According to N12, a (100)-oriented Ag2 Au2 La1 surface (space group I4/mmm) (film thickness 10.0 Å) has a density of states within about 0.2 eV of the Fermi energy of 0.600 states/eV per atom.

At the DFT-r2SCAN level, BaMg2PtAu (space group I4mm) shows a density of states within about 0.2 eV of the Fermi energy of 0.404 states/eV per atom.

According to DFT-PBEsol, a (110)-oriented N1 Rh1 Zr3 surface (space group Cmcm) (film thickness 6.2 Å) has a density of states within about 0.2 eV of the Fermi energy of 0.547 states/eV per atom.

According to vdW-DF, a (001)-oriented V surface (space group Fd-3m) (film thickness 8.0 Å) has a density of states within about 0.2 eV of the Fermi energy of 1.208 states/eV per atom.

According to r2SCAN+rVV10, a (11-20)-oriented Co1 Cu3 Ni1 surface (space group R3m) (film thickness 7.4 Å) has a density of states within about 0.2 eV of the Fermi energy of 0.592 states/eV per atom, a spin polarisation near the Fermi level of -31.65 % and a maximum atom-resolved spin moment of 2.070 μ_B.

According to r2SCAN+rVV10, TaNi4Al5 (space group P4/mmm) has a density of states within about 0.2 eV of the Fermi energy of 0.371 states/eV per atom.

According to BLYP, a (10-10)-oriented Pd2 Pt3 Zn4 surface (space group P-3m1) (film thickness 11.1 Å) has a density of states within about 0.2 eV of the Fermi energy of 0.360 states/eV per atom.

At the HISS level, a slab cut parallel to the (110) plane of Ir1 Mn1 Ta1 Ti1 (about 9 Å thick, with palladium in place of the outermost iridium) shows a density of states within about 0.2 eV of the Fermi energy of 0.362 states/eV per atom.

At the DFT-PBEsol level, a (010)-oriented La1 Ni4 Y2 Zn2 surface (space group C2/m) (film thickness 8.2 Å) shows a density of states within about 0.2 eV of the Fermi energy of 0.864 states/eV per atom.

According to DFT-PBEsol, a (11-20)-oriented Cu3 Sn1 surface (space group P6_3/mmc) (film thickness 8.2 Å) has a density of states within about 0.2 eV of the Fermi energy of 0.417 states/eV per atom.

According to DFT-PBEsol, a (100)-oriented As2 Zr3 surface (space group Pnma) (film thickness 10.5 Å) has a density of states within about 0.2 eV of the Fermi energy of 0.865 states/eV per atom.

According to DFT-r2SCAN, a (11-20)-oriented S1 Zr2 surface (space group P-3m1) (film thickness 10.6 Å) has a density of states within about 0.2 eV of the Fermi energy of 0.727 states/eV per atom.